Calculated properties

[optB88-vdW] IrAsI in P3m1, 2D form, 2 layers (remark: doubtful): work function = 4.4 eV
[DFT (PBEsol)] CuPt-type InGaAs2, under -1% of biaxial strain in the (0001) plane ({111} on the underlying cubic axes): lattice constant a = 4.118 Å, lattice constant c = 20.53 Å
[DFT (PBE)] HfZrO4 in Pc, neutral Li interstitial, 24-atom cell: theoretical widest gap near the Fermi level = 3.699 eV, theoretical gap between filled and empty levels = 0.000 eV
[DFT (PBEsol)] lutetium nitride in Fm-3m, (001) surface, 9.4 Å film: electron affinity = 3.2 eV
[DFT (r2SCAN)] YSc2N3 in C2/m, C dopant on a N site (site 2 of 2), 1 in 15 (remark: doubtful: it includes the strain energy of another functional's geometry): substitution energy = 4.2 eV
[PET-OMat-S (machine-learned potential)] InGaN2 in P3m1, Zn dopant on an In site, 1 in 9: substitution energy = 0.4 eV
[DFT (PBEsol)] GeSi2N4 in Imma, neutral H interstitial defect, 28-atom cell: largest shift of a host atom = 0.229 Å
[DFT (PBEsol)] LaIrP in I41md, (110) surface, 7.3 Å film: work function = 3.5 eV